DFT results

| compound | space group | case | theory | result |
|---|---|---|---|---|
| ruthenium zinc silicide (Ru₄ZnSi₃) | P4/mmm, tetragonal | - | r2SCAN | magnitude of the Zn quadrupole coupling constant 1.10 MHz; highest Zn NQR frequency 0.329 MHz |
| Hf-Cr-Fe compound HfCrFe | Imma, orthorhombic | - | r2SCAN | Bader volume averaged over Hf sites 14.8 Å3; Bader volume averaged over Cr sites 14.4 Å3; Bader volume averaged over Fe sites 15.8 Å3 |
| Mg-Rh-Sn compound MgRhSn₂ | Cmcm, orthorhombic | 119Sn Mössbauer spectroscopy | r2SCAN | Sn Mössbauer shift δ (w.r.t. CaSnO₃ or SnO₂) 1.80 mm/s; quadrupolar splitting for Sn -0.99 mm/s; Sn-site Vzz 11.9 ×10²¹ V/m²; η of the EFG at Sn 0.18 |
| KNiPO4 | Pna21 | - | r2SCAN+U | number of 3p electrons per potassium atom in filled states 6.0; centroid of the occupied K 3p PDOS (E_VBM = 0) -11.33 eV; number of 3d electrons per nickel atom in filled states 8.2; centroid of the occupied Ni 3d PDOS (E_VBM = 0) -2.63 eV; number of 3p electrons per phosphorus atom in filled states 1.1; centroid of the occupied P 3p PDOS (E_VBM = 0) -5.13 eV |
| Hf-Au-Zn compound HfAu₂Zn | P4/mmm, tetragonal | - | r2SCAN | atomic volume 17.4 Å³/atom |
| sodium silver yttrium chloride (NaAg₂YCl₆) | R3, rhombohedral | - | r2SCAN+rVV10 shifted to the HSE06 gap | n⊥c (λ = 589 nm) 1.85; refractive index along the c axis at 589 nm 1.83 |
| terbium rhenium oxide (Tb₃ReO₇) | Amm2, orthorhombic | - | r2SCAN | me* 22.00 m0 |
| Cu3AuF8 | P-1 | - | r2SCAN+U | convex hull distance ΔE_hull 65 meV atom⁻¹; calculated density 5.65 g/cm3; formation energy per atom including spin-orbit coupling -1.613 eV per atom |
| Yb₂Be₂NiSi₂O₁₀ | P2₁/c, monoclinic | - | r2SCAN+U | ΔHf -3.07 eV per atom |
| ordered CaSe₀.₅S₀.₅ | P4/nmm, tetragonal | - | HSE06 | theoretical energy gap 3.11 eV |
| sodium neptunium iodide (NaNpI₆) | R3̄, rhombohedral | - | r2SCAN+U | ΔHf -0.95 eV per atom |
| dysprosium disulfide (DyS₂) | P4/nmm, tetragonal | - | r2SCAN | mean net atomic charge of Dy from Bader analysis 1.95 e; mean net atomic charge of S from Bader analysis -0.98 e |